Calculated properties

r2SCAN predicts that tetragonal Au₂Pd₃Pt (P4/mmm, no. 123) has an a of 2.813 Å, a c of 11.98 Å, a calculated density of 15.91 g cm⁻³, a mean NN distance of 2.791 Å and a shortest interatomic distance d_min of 2.768 Å.
HISS gives a slab cut parallel to the (110) plane of Zn₄Pd₅Pt₄ (about 14 Å thick, orientation given in the ordered crystal's axes, with iridium in place of the outermost platinum) (remark: doubtful) a work function of 4.73 eV.
HSE06 gives a neutral lithium interstitial (Liᵢ) in rhombohedral VY₆O₁₂ (R3̄, no. 148) (38-site supercell, all Δμ = 0 relative to the elemental phases) (remark: doubtful: it includes the strain energy of another functional's geometry) an energy of formation of -3.98 eV.
r2SCAN gives a neutral carbon interstitial (Cᵢ) in rhombohedral Hf₂AsP (R3m, no. 160) (calculated in a cell of 52 atoms) a DOS within ~0.4 eV of E_F of 0.198 states/eV per atom.
r2SCAN+SOC gives a neutral germanium-on-platinum antisite defect (GePt) (5-fold site) in tetragonal InPt₃La₂Ge₄ (P4̄m2, no. 115) (30-site supercell, all Δμ = 0 relative to the elemental phases) (remark: doubtful: it includes the strain energy of another functional's geometry) an energy of formation of 2.11 eV.
r2SCAN gives a neutral vacant tellurium site (VTe) in rhombohedral Sc₂TeS (R3m, no. 160) (28-site supercell, all Δμ = 0 relative to the elemental phases) an energy of formation of 3.64 eV.
In experiments on BaTiO3 (P4mm), the electron affinity is 3.82 eV. HSE06 predicts that the (001) surface of BaTiO3 (C2/m) (18.1 Å film) has an electron affinity χ of 2.19 eV.
vdW-DF3-opt2 gives the (110) surface plane of monoclinic Mo₂Hf₂C₃ (C2/m, no. 12) (9.0 Å thick film) (remark: doubtful: it includes the strain energy of another functional's geometry) a surface formation energy of 3.14 J/m2.
r2SCAN+D3(BJ) predicts that a sheet of RhPoBr (C2/m) (3 layers) has an IP of 5.01 eV.
PBEsol gives a slab cut parallel to the (0001) plane of CuAu₃ (approximately 12 Å in thickness, {0001}-oriented with respect to the parent hexagonal axes) a computed electronic band gap of 0.00 eV.
PBEsol gives the (100) surface plane of tetragonal Pt₃Fe (I4/mmm, no. 139) (3.9 Å thick film) a total magnetic moment per atom of 1.11 μ_B/atom.
HSE03 predicts that the (110) surface plane of monoclinic Zr₈N₂O₃ (C2/m, no. 12) (5.5 Å thick film) (remark: doubtful: it includes the strain energy of another functional's geometry) has a surface formation energy of 1.96 J/m2.
rev-vdW-DF2 predicts that a neutral vacant selenium site (VSe) (site 1 of 2) in monoclinic Zn₄S₃Se (Cm, no. 8) (32-site supercell, all Δμ = 0 relative to the elemental phases) (remark: doubtful: it includes the strain energy of another functional's geometry) has an energy of formation of 3.06 eV.
PBEsol gives tetragonal PdMoV (P4/nmm, no. 129) a DOS within ~0.4 eV of E_F of 0.956 states/eV per atom.
PBEsol+DMFT predicts that a neutral selenium-on-silver antisite defect (SeAg) in rhombohedral Sn₃CoAg₂Se₈ (R3̄m, no. 166) (calculated in a cell of 28 atoms) has a maximum dynamically screened moment of a d shell in the paramagnetic state of 0.299 μ_B and a largest instantaneous d-shell moment m_inst of 1.421 μ_B.
PET-OMAD-S+D3(BJ) (machine-learned potential) gives tetragonal Ge₅C₃ (I4̄2m, no. 121) a Θ_D (elastic) of 565.0 K.
MS0 gives a neutral boron-on-sulfur antisite defect (BS) (site 3 of 6) in triclinic Ag₉BS₆ (P1, no. 1) (calculated in a cell of 32 atoms) a computed gap between the highest occupied and lowest unoccupied levels of 0.000 eV.
HISS predicts that the (110) surface of SrMg2Bi2 (C2/m) (9.0 Å film) has a computed minimum direct band gap of 1.400 eV.
r2SCAN predicts that a neutral niobium-on-molybdenum antisite defect (NbMo) in cubic SnMoNb₆ (Pm3̄, no. 200) (calculated in a cell of 32 atoms) has an average outward displacement of the defect's nearest neighbors of 0.025 Å and a largest host-atom relaxation distance of 0.025 Å.
PET-OMAD-S (machine-learned potential) gives the (112̄0) surface plane of hexagonal ZnLaSi (P6̄m2, no. 187) (23.0 Å thick film) a surface formation energy of 1.08 J/m2.
HSE06 predicts that the (110) surface plane of tetragonal CuSr₂ (I4/mmm, no. 139) (8.0 Å thick film) (remark: doubtful: it includes the strain energy of another functional's geometry) has a surface formation energy of 0.41 J/m2.
HISS gives the (100) surface plane of tetragonal AlMg₂NaS₄ (I4̄2m, no. 121) (6.0 Å thick film) (remark: doubtful: it includes the strain energy of another functional's geometry) a surface formation energy of 0.76 J/m2.
r2SCAN predicts that a neutral Ta-on-Se antisite (3-fold site) in Ta2SnSe4 (Cm) (35-atom cell) has a DOS within ~0.4 eV of E_F of 0.294 states/eV per atom.
PBEsol+DMFT gives bromine incorporated on the selenium sublattice (BrSe) (next to 3 Ag and 1 Cr) in monoclinic CrAgSrSe₃ (P2₁/m, no. 11) (dopant: Br, 8.33%) a maximum dynamically screened moment of a d shell in the paramagnetic state of 4.064 μ_B and a largest instantaneous d-shell moment m_inst of 4.162 μ_B.
LDA predicts that monoclinic cobalt(III) chloride (C2/m, no. 12) (remark: doubtful) has a directionally averaged hole effective mass (harmonic mean) of 2.833 m_e.
PBEsol gives the (001) surface plane of orthorhombic PtLu₂ (Pnma, no. 62) (12.7 Å thick film) a work function of 3.05 eV.
HSE06 predicts that a neutral Zr vacancy (8-fold site) in Zr3AgZn2 (P4/mmm) (24-atom cell) has a DOS within ~0.4 eV of E_F of 0.639 states/eV per atom.
PBEsol+SOC gives germanium incorporated on the gallium sublattice (GeGa) in tetragonal GaZn₂Sc (P4/mmm, no. 123) (dopant: Ge, 25%) a DOS within ~0.4 eV of E_F of 0.464 states/eV per atom.
HISS gives the (112̄0) surface plane of hexagonal AuCaAs (P6₃mc, no. 186) (8.8 Å thick film) (remark: doubtful: it includes the strain energy of another functional's geometry) a surface formation energy of 0.81 J/m2.
SOGGA gives the (010) surface plane of orthorhombic Zn₆Ni₅Co (Cmmm, no. 65) (5.8 Å thick film) (remark: doubtful: it includes the strain energy of another functional's geometry) a surface formation energy of 2.00 J/m2.
GW (G₀W₀@r2SCAN) gives trigonal Sr₂BaS₃ (P3̄m1, no. 164) a computed widest band gap in the vicinity of the Fermi level of 3.954 eV and a computed gap between the highest occupied and lowest unoccupied levels of 3.954 eV.
r2SCAN predicts that aluminum incorporated on the cadmium sublattice (AlCd) (next to 2 S, 1 Se and 1 Te) in triclinic Cd₆S₄SeTe (P1, no. 1) (substituted fraction x = 1/12) has a substitutional energy of 0.40 eV.